## interstitial O near the interface of SiO2 on the polar faces of 4H-SiC, 0.4 Å into the amorphous SiO2 from interface 2, the C face, (000-1), of 4H-SiC against SiO2, bonded to 1 C + 1 Si at charge +1, bonded to 3 Si at charge -2
HSE06 results
remark: one site in one model; a metastable level; this method missed its lab check
Fermi level above the 4H-SiC VBM at which charge states -1 and -2 have equal formation energy: 2.73 eV
(-1/-2) level below EC of 4H-SiC: 0.40 eV
-1/-2 CTL referenced to the VBM of amorphous SiO₂: 5.06 eV
EC − Et (-1/-2, a-SiO₂): 2.41 eV